Computed values

formula  symmetry  case  theory  result
TaW4  R-3m  -1% biaxial strain parallel to (11-20)  EAM (force field)  lowest q = 0 optical phonon frequency ν_opt (minus sign if imaginary) 141.2 cm⁻¹
Ni4SnZr  F-43m  under 2.5 GPa pressure  r²SCAN  lowest q = 0 optical phonon frequency ν_opt (minus sign if imaginary) 60.64 cm⁻¹
I7InPbSn  Cm  -  PET-OMAD-S (machine-learned potential)  lowest q = 0 optical phonon frequency ν_opt (minus sign if imaginary) 13.97 cm⁻¹
Cs2Cu2Cl2IBr  Amm2  +1.5% uniaxial strain along [001]  PET-MAD-S 1.6 (machine-learned potential)  lowest q = 0 optical phonon frequency ν_opt (minus sign if imaginary) 38.03 cm⁻¹
B2Co3Y  P6/mmm  under 20 GPa pressure  LDA  lowest q = 0 optical phonon frequency ν_opt (minus sign if imaginary) 181.8 cm⁻¹
InLaPd2  R-3m  -  PET-OMAD-S (machine-learned potential)  lowest q = 0 optical phonon frequency ν_opt (minus sign if imaginary) 58.00 cm⁻¹
BiSbAlS4Br  Cm  -  MACE-MPA-0+D3(BJ) (machine-learned potential)  lowest q = 0 optical phonon frequency ν_opt (minus sign if imaginary) 47.78 cm⁻¹
Br4Rb2Se  I4/mmm  -  SG4  lowest q = 0 optical phonon frequency ν_opt (minus sign if imaginary) 28.27 cm⁻¹; one-third of the trace of the high-frequency dielectric tensor 3.253; long-wavelength index of refraction (isotropic average) 1.804; optical birefringence (extraordinary minus ordinary) -0.369
TiNbCoSi2  I-4m2  -  GGA-PBEsol  lowest q = 0 optical phonon frequency ν_opt (minus sign if imaginary) 53.20 cm⁻¹
ordered ZrSSe0.5Te0.5  P3m1  -  r2SCAN+D3(BJ)  lowest q = 0 optical phonon frequency ν_opt (minus sign if imaginary) 26.21 cm⁻¹
C2N4NbV5  Amm2  -  MACE-MPA-0 (machine-learned potential)  lowest q = 0 optical phonon frequency ν_opt (minus sign if imaginary) -63.78 cm⁻¹
AuNiPb2  P-3m1  -  PET-OMat-S (machine-learned potential)  lowest q = 0 optical phonon frequency ν_opt (minus sign if imaginary) 74.30 cm⁻¹